Simulation summary

| compound | case | functional | remark | ¹¹⁵In NQCC (C_Q) [MHz] | EFG tensor asymmetry |
|---|---|---|---|---|---|
| InGaZnO4 in a low-density amorphous state at 5.53 g/cm³ | In atom (bonded to 6 O; to 5 O without the defect; 2.50 Å from the defect) at interstitial H (charge -1; as a hydroxyl; nearest metals In at 2.5 Å, Ga at 2.5 Å, Ga at 2.6 Å, Zn at 2.6 Å and In at 3.1 Å) | r2SCAN | such values missed their lab check, which had only other elements; a learned potential made the glass; metals trap two of the electrons, and in HSE06 such forms are almost never as stable as charge +1; includes a lasting rearrangement of the glass | 175 | 0.42 |